Crystal & Space group & Functional & Remark & Result \\
\hline
MnNa2SnTe4 & P-4 & HSE06 & doubtful: it relaxed to a cell whose proportions differ from the given one's by over 8% & harmonic mean of the directional hole effective masses 0.626 mₑ; highest spin magnetic moment among all atomic sites 4.610 μ_B \\
AuO8RbSe2 & P-1 & r2SCAN+D4 & - & harmonic mean of the directional hole effective masses 2.554 mₑ \\
Ba2La3N3O3Sr & Cm & r2SCAN+D3(BJ) & - & harmonic mean of the directional hole effective masses 1.097 mₑ; maximum zone-centre phonon frequency ω_max of the modelled cell 461.7 cm^-1; mixing energy relative to BaLaNO and SrLaNO in the R3m structure 4.149 meV atom⁻¹ \\
HgZnS2 & Pmc21 & PBEsol & - & harmonic mean of the directional hole effective masses 0.213 mₑ; G_H 23.32 GPa; polycrystalline Young's modulus (Hill) 62.81 GPa; ν (Hill average) 0.346; v_L (polycrystal) 3.996 km/s \\
BaO8SSeSr & P3m1 & PBEsol & doubtful & harmonic mean of the directional hole effective masses 2.691 mₑ \\
CsAgSn2O3 & C2 & LDA & - & harmonic mean of the directional hole effective masses 0.791 mₑ \\
Al4As2GeSe & I-42m & r2SCAN & doubtful & harmonic mean of the directional hole effective masses 0.542 mₑ \\
Br2H2I3In & P1 & r2SCAN+D4 & doubtful & harmonic mean of the directional hole effective masses 2.244 mₑ \\